According to DFT-PBE, Be₁₂Ru (#139) has a spin polarization P of the electric current (P < 0 for minority spin) of 0.0 %.
According to DFT-r2SCAN, NaPPd (#198) has a spin polarization P of the electric current (P < 0 for minority spin) of 0.0 %.
According to DFT-r2SCAN, FeIr₃ (#65) has a spin polarization P of the electric current (P < 0 for minority spin) of 0.0 %, a ħω_p (minimum over directions) of 4.90 eV, a max. eigenvalue of the ωp tensor of 7.31 eV, a ρ0λ of 7.9 10⁻¹⁶ Ω m², a best-axis ρλ product of 5.8 10⁻¹⁶ Ω m² and a worst-axis ρλ product of 10.6 10⁻¹⁶ Ω m².
At the r²SCAN+rVV10 level, CLuOs (#123) shows a spin polarization P of the electric current (P < 0 for minority spin) of 0.0 %, an RMS Fermi velocity vF,rms of 8.27 10⁵ m/s, a ħω_p (minimum over directions) of 4.05 eV, a ρ0λ of 10.2 10⁻¹⁶ Ω m², a best-axis ρλ product of 4.9 10⁻¹⁶ Ω m² and a worst-axis ρλ product of 22.5 10⁻¹⁶ Ω m².
At the DFT-r2SCAN level, BaAg2CuSe3 (P21/m) shows a spin polarization P of the electric current (P < 0 for minority spin) of 0.0 %, a ħω_p (minimum over directions) of 0.43 eV, a max. eigenvalue of the ωp tensor of 4.24 eV, a ρ0λ of 47.2 10⁻¹⁶ Ω m², a best-axis ρλ product of 31.1 10⁻¹⁶ Ω m² and a Fermi speed of 10.80 10⁵ m/s.
According to DFT-r2SCAN, trimolybdenum phosphide (#121) has a spin polarization P of the electric current (P < 0 for minority spin) of 0.0 %, a ħω_p (minimum over directions) of 2.45 eV, a max. eigenvalue of the ωp tensor of 2.94 eV, a ρ0λ of 17.8 10⁻¹⁶ Ω m², a best-axis ρλ product of 14.1 10⁻¹⁶ Ω m² and a worst-axis ρλ product of 20.4 10⁻¹⁶ Ω m².
At the r²SCAN+rVV10 level, Pt₂SbTe₂ (#194) shows a spin polarization P of the electric current (P < 0 for minority spin) of 0.0 %, an RMS Fermi velocity vF,rms of 6.00 10⁵ m/s, a ħω_p (minimum over directions) of 3.64 eV, a ρ0λ of 22.0 10⁻¹⁶ Ω m², a best-axis ρλ product of 20.9 10⁻¹⁶ Ω m² and a worst-axis ρλ product of 24.8 10⁻¹⁶ Ω m².
At the r²SCAN+rVV10 level, Na2Ni3As3 (P-6m2) shows a spin polarization P of the electric current (P < 0 for minority spin) of 0.0 %, an RMS Fermi velocity vF,rms of 3.71 10⁵ m/s, a ħω_p (minimum over directions) of 1.55 eV, a ρ0λ of 18.6 10⁻¹⁶ Ω m², a best-axis ρλ product of 7.9 10⁻¹⁶ Ω m² and a worst-axis ρλ product of 57.2 10⁻¹⁶ Ω m².